Simulation summary

When ZrTi2Ni2Si3 (zirconium titanium nickel silicide) (Pm, no. 6) is calculated with DFT (PBEsol), the E_form is -0.5 eV atom⁻¹.